crystal  symmetry  functional  remark  alloy formation enthalpy from the Pm$\bar{3}$m parent compounds Ti$_3$AlC and La$_3$AlC [meV atom⁻¹]
Al$_2$Ti$_3$La$_3$C$_2$  Fmmm, No. 69  PBEsol  doubtful: the cell and its end members may not have kept one structure  242.6